DFT results

Compound, Theory, log10 k_f(200 °C) in s⁻¹, log10 k_f(300 °C) in s⁻¹, log10 k_f(400 °C) in s⁻¹, log10 of the fraction of gas-phase collisions with the surface that lead to reaction at 300 °C
the reaction SiO* → O* + Si* on Si-terminated tetragonal WSi2(112), harmonic transition-state theory on RPBE//rev-vdW-DF2, 7.8, 8.6, 9.2, 0.0